First-principles data

According to GGA-PBEsol, trigonal RuCu9Al2 [P-3m1] has an atomic volume of 12 Å³ per atom.